Calculations on fluorite thorium oxide (under biaxial strain of +2% in the (001) plane, other dimensions fixed) with DFT (PBEsol) (remark: doubtful) yield a conduction-band effective mass of 1.47 mₑ.